First-principles data

formula & space group & case & theory & theoretical band gap [eV] \\
\hline
monoclinic SnGe$_5$SeTe$_5$ & No. 8 & - & HSE06 & 0.73 \\
Mg8SSe7 & P3m1 & -3% biaxial strain in the (0001) plane & GW (G0W0@PBEsol) & 4.01 \\
monoclinic BiAs$_3$Se$_6$ & No. 11 & biaxially strained by -0.75% in the (001) plane & GW (G0W0@r2SCAN) & 0.95 \\
Zn4ScAlO7 & P63/mmc & - & HSE06 & 3.67 \\